| crystal | symmetry | case | functional | remark | result |
|---|---|---|---|---|---|
| Zn₂Ag | P6₃/mmc | (10-10)-oriented surface, 13.1-Å-thick slab | r2SCAN | - | ⟨dNN⟩ 2.588 Å; separation of the film's two opposite outermost atomic planes 12.06 Å; minimum interatomic distance 2.400 Å |
| TiNbO₄ | Cmmm | (100)-oriented surface, 6.6-Å-thick slab | PBEsol | - | ⟨dNN⟩ 1.896 Å; separation of the film's two opposite outermost atomic planes 6.227 Å; minimum interatomic distance 1.810 Å |
| TaNbC2 | P4/mmm | (110) surface, 8.9 Å film | PBEsol | - | ⟨dNN⟩ 2.127 Å; separation of the film's two opposite outermost atomic planes 6.760 Å; minimum interatomic distance 2.041 Å |
| MoWTeS₃ | - | ultrathin sheet | PBEsol | - | ⟨dNN⟩ 2.456 Å; thickness t measured between outermost atomic centres 3.483 Å; length of lattice vector a 3.184 Å; unit-cell parameter b 5.897 Å; average distance d_avg from Te to the 3 nearest atoms 2.818 Å; average distance d_avg from S to the 3 nearest atoms 2.415 Å |
| TiO2 | Pnma | (001) surface, 4.5 Å film | PBEsol | - | ⟨dNN⟩ 1.849 Å; separation of the film's two opposite outermost atomic planes 3.219 Å; minimum interatomic distance 1.801 Å |
| NiLiO₂ | C2/m | (100)-oriented surface, 7.1-Å-thick slab | PBEsol | - | ⟨dNN⟩ 1.858 Å; separation of the film's two opposite outermost atomic planes 6.713 Å; minimum interatomic distance 1.805 Å |
| CuInAl | - | (110) film, about 9 Å thick, with Ga for the outermost In | PBE | - | ⟨dNN⟩ 2.521 Å; thickness t measured between outermost atomic centres 6.274 Å; separation between a replacement atom and the closest atom in the rest of the thin film 2.465 Å |
| WTa | Cmmm | (100)-oriented surface, 9.6-Å-thick slab | LDA | - | ⟨dNN⟩ 2.670 Å; separation of the film's two opposite outermost atomic planes 7.852 Å; minimum interatomic distance 2.610 Å |
| NiCo₂Si₆ | P-3m1 | (11-20)-oriented surface, 7.5-Å-thick slab | PBEsol | - | ⟨dNN⟩ 2.287 Å; separation of the film's two opposite outermost atomic planes 5.785 Å; minimum interatomic distance 2.256 Å |
| TiTaNbC3 | I4mm | (110) surface, 4.4 Å film | PBEsol | - | ⟨dNN⟩ 2.131 Å; separation of the film's two opposite outermost atomic planes 2.265 Å; minimum interatomic distance 2.122 Å |
| AlInAsSb | R3m | (11-20)-oriented surface, 8.6-Å-thick slab | PBEsol | - | ⟨dNN⟩ 2.570 Å; separation of the film's two opposite outermost atomic planes 7.687 Å; minimum interatomic distance 2.462 Å |
| TaW2 | Fmmm | (001) surface, 20.4 Å film | PBE | - | ⟨dNN⟩ 2.742 Å; separation of the film's two opposite outermost atomic planes 18.09 Å; minimum interatomic distance 2.726 Å |
| hexagonal La₂O₂S | - | (11-20)-oriented surface, 10.2-Å-thick slab | PBE | - | ⟨dNN⟩ 2.458 Å; separation of the film's two opposite outermost atomic planes 8.242 Å; minimum interatomic distance 2.284 Å |
| pyrite-type NiS₂ | Pa-3 | (001)-oriented surface, 5.5-Å-thick slab | PBEsol | - | ⟨dNN⟩ 2.162 Å; separation of the film's two opposite outermost atomic planes 4.052 Å; minimum interatomic distance 2.116 Å |
| B2 TiCo | Pm-3m | (110)-oriented surface, 6.3-Å-thick slab | PBE | - | ⟨dNN⟩ 2.494 Å; separation of the film's two opposite outermost atomic planes 4.324 Å; minimum interatomic distance 2.405 Å |
| ordered AlAs₀.₅P₀.₅ | P3m1 | (11-20)-oriented surface, 7.9-Å-thick slab | PBE | - | ⟨dNN⟩ 2.374 Å; separation of the film's two opposite outermost atomic planes 6.577 Å; minimum interatomic distance 2.322 Å |
| α-quartz-type BeF₂ | - | (0001)-oriented surface, 7.0-Å-thick slab | r2SCAN | - | ⟨dNN⟩ 1.488 Å; separation of the film's two opposite outermost atomic planes 6.111 Å; minimum interatomic distance 1.401 Å |
| Au | I4/mmm | (001)-oriented surface, 10.1-Å-thick slab | PBEsol | doubtful | ⟨dNN⟩ 2.799 Å; separation of the film's two opposite outermost atomic planes 8.507 Å; minimum interatomic distance 2.778 Å |
| Al₅ScN₆ | C2/m | (010)-oriented surface, 13.2-Å-thick slab | r2SCAN | - | ⟨dNN⟩ 1.970 Å; separation of the film's two opposite outermost atomic planes 11.73 Å; minimum interatomic distance 1.940 Å |
| Co₃Si | P6₃/mmc | (0001)-oriented surface, 3.9-Å-thick slab | PBEsol | - | ⟨dNN⟩ 2.395 Å; separation of the film's two opposite outermost atomic planes 2.084 Å; minimum interatomic distance 2.376 Å |
| CuBiOTe | P4/nmm | (100) surface, 8.0 Å film | PBEsol | - | ⟨dNN⟩ 2.325 Å; separation of the film's two opposite outermost atomic planes 6.149 Å; minimum interatomic distance 2.112 Å |
| CoLiAs | P4/nmm | (100)-oriented surface, 9.4-Å-thick slab | PBE | - | ⟨dNN⟩ 2.407 Å; separation of the film's two opposite outermost atomic planes 7.896 Å; minimum interatomic distance 2.240 Å |
| SnCdNa₂Se₄ | C2/m | (010)-oriented surface, 9.9-Å-thick slab | PBEsol | - | ⟨dNN⟩ 2.680 Å; separation of the film's two opposite outermost atomic planes 8.654 Å; minimum interatomic distance 2.478 Å |
| Mn₂SbBi | P-6m2 | (11-20)-oriented surface, 4.2-Å-thick slab | PBE | - | ⟨dNN⟩ 2.674 Å; separation of the film's two opposite outermost atomic planes 2.973 Å; minimum interatomic distance 2.648 Å |